Simulation summary

| formula | space group | method | remark | ΔE_mix vs. Cc SbNO and Cc AsNO [meV/atom] |
|---|---|---|---|---|
| SbAsN2O2 | P1 | HSE06 | doubtful: it includes the strain energy of another functional's geometry | -9.011 |